At the vdW-DF-cx level, the (110) facet of Cu₄Pt₅Mo (P4/mmm, tetragonal) (3.9 Å film) shows a calculated band gap of 0.00 eV.

According to r2SCAN0, ordered Mg₀.₅Hg₀.₅GeAs₂ (C2, monoclinic) has a calculated band gap of 1.51 eV.

According to DFT-r2SCAN, Rh3CoGa4 (P4/mmm) has an a-axis length of 2.967 Å, a cell parameter along the c axis of 11.92 Å, a mass density of 10.23 g/cm3, an average nearest-neighbor distance of 2.551 Å and a separation of the closest pair of atoms of 2.500 Å.

According to DFT-HSE06, the (110) surface of Fe2PtPdNi2 (P4/mmm) (11.1 Å film) has a calculated band gap of 0.00 eV.